Computed values

* β-Si3N4 (space group P63/m), interstitial H next to interstitial H, charge -1, spin 1/2, about Cs symmetry, nucleus: N with 3 Si at 1.70 to 1.74 Å, 1.74 Å from the atom with the most spin: HSE06 (remark: this charge is never the stable one) isotropic part of the nitrogen-14 hyperfine tensor 63.9 MHz, dipolar hyperfine coupling T of ¹⁴N (A∥ = A_iso + 2T) 3.07 MHz, ¹⁴N NQCC -1.86 MHz, asymmetry of the EFG tensor 0.15, N↑ − N↓ in the atom's Voronoi cell 0.089 electrons, PAW-sphere s spin population of the atom 0.019 electrons
* GaN (gallium(III) nitride), iron–vacancy complex (Fe(Ga)–V(Ga)), charge -2, spin 3, about C1 symmetry, nucleus: N with 1 Fe at 1.84 Å and 2 Ga at 1.86 to 1.87 Å, 1.84 Å from the atom with the most spin: r²SCAN on HSE06 geometries (remark: in a test radical the isotropic part was over 25% off the all-electron value) isotropic part of the nitrogen-14 hyperfine tensor 7.55 MHz, dipolar hyperfine coupling T of ¹⁴N (A∥ = A_iso + 2T) 1.17 MHz
* Si2N2O (disilicon dinitride oxide) (space group No. 36), copper replacing silicon (Cu(Si)), charge -2, spin 1/2, about C1 symmetry, nucleus: N with 2 Si at 1.65 Å and 1 Cu at 1.89 Å, 1.89 Å from the atom with the most spin: r²SCAN on HSE06 geometries (remark: in a test radical the isotropic part was over 25% off the all-electron value) isotropic part of the nitrogen-14 hyperfine tensor 10.6 MHz, dipolar hyperfine coupling T of ¹⁴N (A∥ = A_iso + 2T) 4.93 MHz
* AlN (aluminium nitride), interstitial aluminum (Al(i)), charge 0, spin 1/2, about Cs symmetry, nucleus: N with 5 Al at 1.85 to 2.11 Å, 3.26 Å from the atom with the most spin: r²SCAN on HSE06 geometries (remark: in a test radical the isotropic part was over 25% off the all-electron value) isotropic part of the nitrogen-14 hyperfine tensor 30.0 MHz, dipolar hyperfine coupling T of ¹⁴N (A∥ = A_iso + 2T) 2.93 MHz